| Crystal | Space group | Case | experiment | Method | Remark | Result |
|---|---|---|---|---|---|---|
| CdZnS2 | P-4m2 | - | - | DFT (PBEsol) | without LO-TO splitting | highest-frequency Γ mode without LO–TO splitting 306 cm^-1 |
| Be3ZnS3Te | R3m | - | - | r2SCAN meta-GGA | - | direction-averaged hole mass m$_h$ (harmonic mean) 0.418 m_e |
| Zr2Zn3Ga | Pmm2 | - | - | optB88-vdW | doubtful: it includes the strain energy of another functional's geometry | enthalpy of formation -0.4 eV/atom |
| B$_2$PSb | R3m | - | - | HISS+SOC | - | volume 14 Å^3/atom |
| BeCd$_4$S$_4$Se | R3m | - | - | DFT (PBEsol) | - | lowest ω$_{opt}$(Γ) (< 0 if imaginary) 25.44 cm^-1 |
| NaAg$_3$ZrS$_4$ | P-43m | - | - | r2SCAN+rVV10 | - | enthalpy of formation -0.9 eV/atom |
| NaGeCl$_3$ | R3c | (0001) in-plane biaxial strain of +0.75% | - | DFT (PBEsol) | - | volume 27 Å^3/atom |
| Ta2ZrSi3C6 | P3m1 | - | - | DFT (PBEsol) | - | lowest ω$_{opt}$(Γ) (< 0 if imaginary) 11.70 cm^-1 |
| KNaCaSn | F-43m | - | - | BLYP+D3(BJ) | - | volume 28 Å^3/atom |
| Ir2PdZn3 | Cmmm | - | - | DFT (PBEsol) | - | volume 13 Å^3/atom |
| NaTlCdS$_2$ | C2/m | - | - | HSE06 hybrid DFT | - | calculated bandgap energy 2.0 eV |
| Ca$_4$Au$_4$AsP$_3$ | Fmm2 | - | - | AM05 | - | N(E) within ~0.4 eV of E$_F$ 0.252 states/eV per atom; ΔE$_{mix}$ vs. P-6m2 CaAuAs and P-6m2 CaAuP 0.300 meV per atom |
| PbTe$_3$ | P4/mmm | - | - | DFT (PBEsol) | - | C44 2.55 GPa; Poisson's ratio ν$_H$ in the Hill approximation 0.365 |
| tetragonal perovskite SrHfO$_3$ | - | (001) in-plane biaxial strain of +2% | - | PET-OMAD-S+D3(BJ) (machine-learned potential) | - | ΔE vs. the undeformed cell 9.955 meV per atom; mean in-plane stress σ$_∥$ (positive = tensile) 5.880 GPa |
| HfTiOS | R3m | - | - | vdW-DF3-opt1 | - | N(E) within ~0.2 eV of E$_F$ 0.484 states/eV per atom; average electron speed at the Fermi level 3.847 10⁵ m/s |
| spinel Sn$_3$N$_4$ | Fd-3m | - | - | DFT (PBEsol) | without LO-TO splitting | highest-frequency Γ mode without LO–TO splitting 717 cm^-1 |
| InAlAsP | P-4m2 | - | - | HLE17 | - | calculated lowest direct band-gap energy E$_{dir}$ 1.375 eV |
| PdPtAuCu$_2$ | Cm | external pressure of 5 GPa | - | EAM (force field) | without LO-TO splitting | highest-frequency Γ mode without LO–TO splitting 213 cm^-1 |
| YCuIn5 | P4/mmm | - | - | DFT (PBEsol) | without LO-TO splitting | highest-frequency Γ mode without LO–TO splitting 174 cm^-1 |
| HfAg$_5$ | P4/mmm | - | - | optB88-vdW | - | lowest ω$_{opt}$(Γ) (< 0 if imaginary) 44.24 cm^-1 |
| In$_3$GaAlP$_5$ | Cm | external pressure of 6 GPa | - | PET-OMat-S (machine-learned potential) | - | volume 22 Å^3/atom |
| Hf2N | P-3m1 | - | - | DFT (PBEsol) | without LO-TO splitting | highest-frequency Γ mode without LO–TO splitting 519 cm^-1 |
| HfMoSi$_2$C$_4$ | P3m1 | under biaxial strain of +2% in the (0001) plane, other dimensions fixed | - | DFT (PBEsol) | - | ΔE vs. the undeformed cell 13.48 meV per atom; mean in-plane stress σ$_∥$ (positive = tensile) 8.449 GPa |
| MgLa$_2$ | Cmcm | under biaxial strain of +1% in the (001) plane, other dimensions fixed | - | AM05 | - | N(E) within ~0.2 eV of E$_F$ 1.194 states/eV per atom |
| ZnIn$_2$SnO$_6$ | R3 | +2.4% [0001] uniaxial strain | - | r2SCAN meta-GGA | - | ΔE vs. the undeformed cell 3.713 meV per atom; σ (uniaxial, tension positive) 4.131 GPa |
| In$_3$Ga$_2$P$_2$As$_3$ | C2 | lattice fixed to that of In$_3$Ga$_2$P$_2$Sb$_3$ | - | PET-MAD-S 1.6 (machine-learned potential) | without LO-TO splitting | highest-frequency Γ mode without LO–TO splitting 284 cm^-1 |
| KSrHgSb | F-43m | - | - | DFT (PBEsol) | - | C44 21.43 GPa; Poisson's ratio ν$_H$ in the Hill approximation 0.217; isotropic aggregate V$_P$ 3.042 km s⁻¹; polycrystalline transverse sound velocity 1.828 km s⁻¹; elastic Debye temperature θ$_D$ 190.0 K |
| cinnabar (HgS) | P3221 | +3% biaxial strain in the (0001) plane | unstrained HgS (hexagonal, P3121): band gap 2.0 eV (300 K) | HSE06+D3(BJ) | - | calculated lowest direct band-gap energy E$_{dir}$ 2.381 eV; ΔE vs. the undeformed cell 4.570 meV per atom; mean in-plane stress σ$_∥$ (positive = tensile) 1.090 GPa |
| AlBN2 | P-4m2 | at 10 GPa | - | WC | - | volume 8 Å^3/atom |
| ZrMo$_2$Se$_8$ | C2/m | - | - | r2SCAN+D3(BJ) | - | enthalpy of formation -0.4 eV/atom |
| InGaTe$_3$ | Cmc2$_1$ | - | - | r2SCAN+D3(BJ) | - | enthalpy of formation -0.4 eV/atom |
| V$_3$Pd$_2$ | I4/mmm | - | - | DFT (PBEsol) | - | lowest ω$_{opt}$(Γ) (< 0 if imaginary) 103.7 cm^-1 |